{"compound": "TaWS₃Se", "space_group": "#12", "system": "2D slab, thickness of 2 layers", "method": "rev-vdW-DF2", "E_vac − EF [eV]": 6.0}
{"compound": "CsCl-type ruthenium aluminide", "system": "(110) surface, thickness t = 4.2 Å", "method": "PBEsol", "E_vac − EF [eV]": 4.8}
{"compound": "hexagonal close-packed nickel", "system": "(0001) surface, thickness t = 10.0 Å", "method": "PBEsol", "E_vac − EF [eV]": 5.2, "experiment": "Ni (Fm-3m): work function = 5.01 eV (outgassed surface, photoelectric threshold)"}
{"compound": "WC-type molybdenum mononitride", "space_group": "#187", "system": "(11-20) surface, thickness t = 4.3 Å", "method": "r2SCAN", "E_vac − EF [eV]": 4.1, "experiment": "MoN (phase not stated): work function = 5.33 eV (capacitor top electrode material)"}